| compound | system | theory | remark | mean internuclear distance r of the bonds taking part in the stretch [Å] | Cartesian IFC between the bonded atoms in the bond direction [eV/Å²] |
|---|---|---|---|---|---|
| TMS-functionalized SiO<sub>2</sub>(101) (α-cristobalite, 2.4 OTMS and 2.4 OH per nm²) | band of the symmetric Si-C stretch of CH3 bonded to Si (one mode per cell) at the reacting site after the step O-H* + SiMe3(NMe2) → O-SiMe3* + HNMe2, 1.6 nm² cell | r2SCAN+rVV10 | one of several forms of this termination; the product may have lower forms | 1.864 | 14.9 |